Calculated properties

Zn₄S₃O [P6₃mc, no. 186] was studied in DFT-r2SCAN, where its highest Γ-point phonon frequency of the simulation cell equals 454.8 cm⁻¹ and its mixing energy relative to ZnO and ZnS in the P63mc structure equals 50.87 meV atom⁻¹.